| formula | symmetry | method | onset of direct absorption at 1 per μm [eV] | calculated onset above band gap [eV] | onset of direct absorption at 10 per μm [eV] | direct absorption at 589 nm [per μm] | efficiency of an ideal solar cell 0.5 μm thick by direct absorption [%] |
|---|---|---|---|---|---|---|---|
| Rb2NaUBr6 | P2_1/c | r2SCAN+U shifted to the HSE06 gap | 3.15 | 0.04 | 3.30 | 0.00 | 2.3 |